DFT results

Task: estimate the rev-vdW-DF2 with HSE06 band edges result for a substitutional vanadium impurity at the bismuth site in rhombohedral Bi₂Se₃ (each chemical potential set to the energy per atom of the pure element) (remark: not checked against measurements).
Answer: defect formation enthalpy with the Fermi energy at midgap -0.11 eV and q minimizing the formation energy E_f(q) at EF = Eg/2 above the VBM 1 e

Task: estimate the rev-vdW-DF2 with HSE06 band edges result for a substitutional boron impurity at the niobium site (BNb) in ferroelectric LiNbO₃ (each chemical potential set to the energy per atom of the pure element) (remark: not checked against measurements).
Answer: defect formation enthalpy with the Fermi energy at midgap 4.68 eV and q minimizing the formation energy E_f(q) at EF = Eg/2 above the VBM -2 e

Q: What does DFT-HSE06 give for a substitutional zirconium impurity at the bismuth site (ZrBi) in α-Bi₂Te₃ (each chemical potential set to the energy per atom of the pure element) (remark: a hybrid suits this metal reservoir poorly; not checked against measurements)?
A: The defect formation enthalpy with the Fermi energy at midgap is -2.10 eV, the q minimizing the formation energy E_f(q) at EF = Eg/2 above the VBM is 1 e and the energy of formation for net charge +1 with the electron chemical potential at the VBM is -2.53 eV.

Q: What does DFT-HSE06 give for a substitutional gallium impurity at the antimony site (GaSb) in rhombohedral Sb₂Te₃ (each chemical potential set to the energy per atom of the pure element) (remark: an unsure finite-size correction; not checked against measurements)?
A: The defect formation enthalpy with the Fermi energy at midgap is -0.23 eV, the energy of formation for net charge -1 with the electron chemical potential at the VBM is 0.08 eV and the energy of formation for net charge -2 with the electron chemical potential at the VBM is 0.24 eV.

Q: What does r2SCAN with HSE06 band edges give for Pt on C's site in Si2CN4 in Aea2 (with the pure elements as reservoirs) (remark: not converged with the cell's size; not checked against measurements)?
A: The defect formation enthalpy with the Fermi energy at midgap is 4.68 eV and the q minimizing the formation energy E_f(q) at EF = Eg/2 above the VBM is 0.00 e.

Task: estimate the DFT-HSE06 result for interstitial palladium (Pdᵢ) in rutile GeO₂ in P4₂/mnm (each chemical potential set to the energy per atom of the pure element) (remark: a lower state may be missing; a hybrid suits this metal reservoir poorly; not checked against measurements).
Answer: defect formation enthalpy with the Fermi energy at midgap 5.50 eV, q minimizing the formation energy E_f(q) at EF = Eg/2 above the VBM 2 e, energy of formation for net charge +4 with the electron chemical potential at the VBM -0.41 eV, energy of formation for net charge +3 with the electron chemical potential at the VBM 0.13 eV, energy of formation for net charge +2 with the electron chemical potential at the VBM 1.72 eV and energy of formation for net charge +1 with the electron chemical potential at the VBM 4.34 eV

Q: What does r2SCAN with HSE06 band edges give for interstitial H in Al8SbAs7 in F-43m (an ordered alloy, with the pure elements as reservoirs) (remark: a lower state may be missing; not checked against measurements)?
A: The defect formation enthalpy with the Fermi energy at midgap is 1.07 eV and the q minimizing the formation energy E_f(q) at EF = Eg/2 above the VBM is -1 e.

Task: estimate the rev-vdW-DF2 with HSE06 band edges result for interstitial iron (Feᵢ) in GaAlSb₂ in P-4m2 (ordered structure, atoms exchanged with the bulk elements) (remark: a lower state may be missing; not checked against measurements).
Answer: defect formation enthalpy with the Fermi energy at midgap 2.22 eV and q minimizing the formation energy E_f(q) at EF = Eg/2 above the VBM 1 e

Q: What does rev-vdW-DF2 with HSE06 band edges give for a substitutional manganese impurity at the zinc site (MnZn) in MgZnSe₂ in P-4m2 (ordered structure, atoms exchanged with the bulk elements) (remark: not checked against measurements)?
A: The defect formation enthalpy with the Fermi energy at midgap is 0.51 eV and the q minimizing the formation energy E_f(q) at EF = Eg/2 above the VBM is 0.00 e.

Q: What does rev-vdW-DF2 with HSE06 band edges give for interstitial manganese (Mnᵢ) in BN in F-43m (each chemical potential set to the energy per atom of the pure element) (remark: a lower state may be missing; not checked against measurements)?
A: The defect formation enthalpy with the Fermi energy at midgap is 11.67 eV and the q minimizing the formation energy E_f(q) at EF = Eg/2 above the VBM is 1 e.

Q: What does rev-vdW-DF2 with HSE06 band edges give for interstitial gold (Auᵢ) in Zn₄SeS₃ in P-43m (ordered structure, atoms exchanged with the bulk elements) (remark: a lower state may be missing; not checked against measurements)?
A: The defect formation enthalpy with the Fermi energy at midgap is 2.52 eV and the q minimizing the formation energy E_f(q) at EF = Eg/2 above the VBM is 1 e.

Q: What does DFT-HSE06 give for a substitutional gold impurity at the lanthanum site (AuLa) in rhombohedral LaAlO₃ in R-3c (each chemical potential set to the energy per atom of the pure element) (remark: a hybrid suits this metal reservoir poorly; not checked against measurements)?
A: The defect formation enthalpy with the Fermi energy at midgap is 9.86 eV, the q minimizing the formation energy E_f(q) at EF = Eg/2 above the VBM is -2 e, the energy of formation for net charge -2 with the electron chemical potential at the VBM is 15.34 eV, the energy of formation for net charge -3 with the electron chemical potential at the VBM is 20.37 eV and the energy of formation for net charge -4 with the electron chemical potential at the VBM is 25.68 eV.

Task: estimate the DFT-HSE06 result for a substitutional calcium impurity at the strontium site (CaSr) in cubic SrTiO₃ in Pm-3m (each chemical potential set to the energy per atom of the pure element) (remark: not checked against measurements).
Answer: defect formation enthalpy with the Fermi energy at midgap 0.20 eV, q minimizing the formation energy E_f(q) at EF = Eg/2 above the VBM 0.00 e, energy of formation for net charge +2 with the electron chemical potential at the VBM -1.12 eV and energy of formation for net charge 0 with the electron chemical potential at the VBM 0.20 eV

Q: What does rev-vdW-DF2 with HSE06 band edges give for a substitutional lead impurity at the lanthanum site (PbLa) in cubic La₂O₃ (Wyckoff 8a site with 6 O neighbours, mean distance 2.45 Å, chemical potentials set to the elemental phases) (remark: not checked against measurements)?
A: The defect formation enthalpy with the Fermi energy at midgap is 6.06 eV and the q minimizing the formation energy E_f(q) at EF = Eg/2 above the VBM is -1 e.

Task: estimate the rev-vdW-DF2 with HSE06 band edges result for a substitutional bismuth impurity at the sulfur site (BiS) in rhombohedral MoS₂ (Wyckoff 3a site with 3 Mo neighbours, mean distance 2.40 Å, chemical potentials set to the elemental phases) (remark: not converged with the cell's size; not checked against measurements).
Answer: defect formation enthalpy with the Fermi energy at midgap 2.13 eV and q minimizing the formation energy E_f(q) at EF = Eg/2 above the VBM -1 e

Task: estimate the rev-vdW-DF2 with HSE06 band edges result for a substitutional vanadium impurity at the tantalum site in LiNbO3-type LiTaO₃ (each chemical potential set to the energy per atom of the pure element) (remark: not checked against measurements).
Answer: defect formation enthalpy with the Fermi energy at midgap 2.38 eV and q minimizing the formation energy E_f(q) at EF = Eg/2 above the VBM 0.00 e

Q: What does DFT-HSE06 give for interstitial copper (Cuᵢ) in zinc blende ZnS (each chemical potential set to the energy per atom of the pure element) (remark: a lower state may be missing; not checked against measurements)?
A: The defect formation enthalpy with the Fermi energy at midgap is 1.30 eV, the q minimizing the formation energy E_f(q) at EF = Eg/2 above the VBM is 1 e and the energy of formation for net charge +1 with the electron chemical potential at the VBM is -0.39 eV.

Q: What does rev-vdW-DF2 with HSE06 band edges give for interstitial Ar in Ga7AlAs8 in F-43m (an ordered alloy, with the pure elements as reservoirs) (remark: a lower state may be missing; not checked against measurements)?
A: The defect formation enthalpy with the Fermi energy at midgap is 4.35 eV and the q minimizing the formation energy E_f(q) at EF = Eg/2 above the VBM is 0.00 e.

Q: What does DFT-HSE06 give for a substitutional barium impurity at the aluminum site (BaAl) in YAl₃N₄ in Cm (alloy with ordered site occupancy, 2a crystallographic site with 4 adjacent nitrogen atoms, 1.96 Å away on average, μi set to the energy per atom of each pure element) (remark: not checked against measurements)?
A: The defect formation enthalpy with the Fermi energy at midgap is 2.93 eV, the q minimizing the formation energy E_f(q) at EF = Eg/2 above the VBM is -1 e, the energy of formation for net charge +1 with the electron chemical potential at the VBM is 3.80 eV, the energy of formation for net charge 0 with the electron chemical potential at the VBM is 4.17 eV and the energy of formation for net charge -1 with the electron chemical potential at the VBM is 4.80 eV.

Q: What does DFT-HSE06 give for a substitutional lead impurity at the indium site (PbIn) in w-InN (each chemical potential set to the energy per atom of the pure element) (remark: an unsure finite-size correction; not checked against measurements)?
A: The defect formation enthalpy with the Fermi energy at midgap is 0.72 eV, the q minimizing the formation energy E_f(q) at EF = Eg/2 above the VBM is 1 e and the energy of formation for net charge +1 with the electron chemical potential at the VBM is 0.38 eV.

Task: estimate the rev-vdW-DF2 with HSE06 band edges result for H on O's site in MgZnO2 in Pmc21 (an ordered alloy, on the 2a site with 2 Mg + 2 Zn neighbours at a mean 1.98 Å, with the pure elements as reservoirs) (remark: not checked against measurements).
Answer: defect formation enthalpy with the Fermi energy at midgap 3.43 eV and q minimizing the formation energy E_f(q) at EF = Eg/2 above the VBM 1 e

Q: What does rev-vdW-DF2 with HSE06 band edges give for Cd on Al's site in YAG (Y3Al5O12) in Ia-3d (on the 16a site with 6 O neighbours at a mean 1.92 Å, with the pure elements as reservoirs) (remark: not converged with the cell's size; not checked against measurements)?
A: The defect formation enthalpy with the Fermi energy at midgap is 6.41 eV and the q minimizing the formation energy E_f(q) at EF = Eg/2 above the VBM is -1 e.

Q: What does DFT-HSE06 give for Ba on Al's site in GaAl3P4 in P-43m (an ordered alloy, with the pure elements as reservoirs) (remark: a lower state may be missing; not checked against measurements)?
A: The defect formation enthalpy with the Fermi energy at midgap is 2.87 eV, the q minimizing the formation energy E_f(q) at EF = Eg/2 above the VBM is -1 e, the energy of formation for net charge +2 with the electron chemical potential at the VBM is 2.19 eV, the energy of formation for net charge +1 with the electron chemical potential at the VBM is 2.46 eV, the energy of formation for net charge 0 with the electron chemical potential at the VBM is 2.98 eV and the energy of formation for net charge -1 with the electron chemical potential at the VBM is 4.03 eV.

Task: estimate the DFT-HSE06 result for a substitutional erbium impurity at the scandium site (ErSc) in cubic Sc₂O₃ (24d Wyckoff site, 6-fold oxygen coordination, average distance 2.12 Å, chemical potentials equal to those of the pure elements) (remark: a hybrid suits this metal reservoir poorly; the guest's 4f shell is frozen; not checked against measurements).
Answer: defect formation enthalpy with the Fermi energy at midgap 0.54 eV, q minimizing the formation energy E_f(q) at EF = Eg/2 above the VBM 0.00 e and energy of formation for net charge 0 with the electron chemical potential at the VBM 0.54 eV

Task: estimate the DFT-HSE06 result for Na on Al's site in Al4Sb3As in P-43m (an ordered alloy, with the pure elements as reservoirs) (remark: not checked against measurements).
Answer: defect formation enthalpy with the Fermi energy at midgap 1.90 eV, q minimizing the formation energy E_f(q) at EF = Eg/2 above the VBM -2 e, energy of formation for net charge -1 with the electron chemical potential at the VBM 2.66 eV and energy of formation for net charge -2 with the electron chemical potential at the VBM 3.32 eV

Task: estimate the DFT-HSE06 result for Rh on Al's site in luzonite Ga3AlAs4 in P-43m (an ordered alloy, with the pure elements as reservoirs) (remark: a hybrid suits this metal reservoir poorly; not checked against measurements).
Answer: defect formation enthalpy with the Fermi energy at midgap 1.96 eV, q minimizing the formation energy E_f(q) at EF = Eg/2 above the VBM -1 e, energy of formation for net charge +2 with the electron chemical potential at the VBM 1.46 eV, energy of formation for net charge -1 with the electron chemical potential at the VBM 2.79 eV and energy of formation for net charge -2 with the electron chemical potential at the VBM 4.43 eV

Q: What does r2SCAN+rVV10 with HSE06 band edges give for a substitutional bismuth impurity at the arsenic site (BiAs) in α-As₂Se₃ (3-fold Se-coordinated 4e site, d_avg = 2.43 Å, each μ fixed at its elemental-phase value) (remark: not converged with the cell's size; not checked against measurements)?
A: The defect formation enthalpy with the Fermi energy at midgap is -0.39 eV and the q minimizing the formation energy E_f(q) at EF = Eg/2 above the VBM is 0.00 e.

Task: estimate the DFT-HSE06 result for Cd on Si's site in HfSiO4 in I41/amd (with the pure elements as reservoirs) (remark: not checked against measurements).
Answer: defect formation enthalpy with the Fermi energy at midgap 8.89 eV, q minimizing the formation energy E_f(q) at EF = Eg/2 above the VBM -2 e, energy of formation for net charge +2 with the electron chemical potential at the VBM 9.03 eV, energy of formation for net charge +1 with the electron chemical potential at the VBM 9.90 eV, energy of formation for net charge -1 with the electron chemical potential at the VBM 14.03 eV and energy of formation for net charge -2 with the electron chemical potential at the VBM 16.13 eV

Task: estimate the DFT-HSE06 result for Pt on Ba's site in tetragonal BaTiO3 in P4mm (with the pure elements as reservoirs) (remark: the perfect host is probably unstable at 0 K; a hybrid suits this metal reservoir poorly; not checked against measurements).
Answer: defect formation enthalpy with the Fermi energy at midgap 7.05 eV, q minimizing the formation energy E_f(q) at EF = Eg/2 above the VBM 0.00 e, energy of formation for net charge +5 with the electron chemical potential at the VBM 2.29 eV, energy of formation for net charge +1 with the electron chemical potential at the VBM 5.74 eV and energy of formation for net charge 0 with the electron chemical potential at the VBM 7.05 eV

Task: estimate the DFT-HSE06 result for interstitial platinum (Ptᵢ) in Ta₃N₅ in Cmcm (each chemical potential set to the energy per atom of the pure element) (remark: a lower state may be missing; a hybrid suits this metal reservoir poorly; not checked against measurements).
Answer: defect formation enthalpy with the Fermi energy at midgap 0.72 eV, q minimizing the formation energy E_f(q) at EF = Eg/2 above the VBM 2 e, energy of formation for net charge +4 with the electron chemical potential at the VBM -1.63 eV, energy of formation for net charge +2 with the electron chemical potential at the VBM -1.55 eV and energy of formation for net charge 0 with the electron chemical potential at the VBM 1.48 eV

Q: What does DFT-HSE06 give for a substitutional scandium impurity at the lead site (ScPb) in tetragonal PbTiO₃ in P4mm (each chemical potential set to the energy per atom of the pure element) (remark: a hybrid suits this metal reservoir poorly; not checked against measurements)?
A: The defect formation enthalpy with the Fermi energy at midgap is -5.40 eV, the q minimizing the formation energy E_f(q) at EF = Eg/2 above the VBM is 1 e, the energy of formation for net charge +1 with the electron chemical potential at the VBM is -6.96 eV and the energy of formation for net charge 0 with the electron chemical potential at the VBM is -4.01 eV.

Task: estimate the r2SCAN with HSE06 band edges result for Au on Al's site in ScAl7N8 in Cm (an ordered alloy, on the 2a site with 4 N neighbours at a mean 1.91 Å, in the growth that favours it most, with chemical potentials relative to the elements of 0 eV for Au and -2.23 eV for Al) (remark: the host itself is unstable; the chemical potentials are unsure; not checked against measurements).
Answer: defect formation enthalpy with the Fermi energy at midgap 5.17 eV